Computed values

* Ti2V3Ga (P63/mmc): DFT-r2SCAN heat of formation -0.16 eV/atom